Computed values

## tetragonal C2 Ta1 Zr1 (space group I4_1/amd)
GGA-PBEsol results
average volume per atom: 11.7 Å3/atom